Formula  Case  Theory  Angle between two N–O bonds at the central nitrogen atom [°]
rutile GeO2  N incorporated on the O sublattice adjacent to Ga incorporated on the Ge sublattice, charge +4, C1 symmetry, atom: the defect's N, with 2 O as neighbours  r²SCAN  114